Computed values

## SrNi3O6 (strontium nickel oxide) (space group P-31m)
r²SCAN+rVV10 results
calculated least direct gap: 0.65 eV

## NaAlTe2 (sodium aluminum telluride) (space group P-4m2)
HSE06 hybrid DFT results
calculated least direct gap: 2.04 eV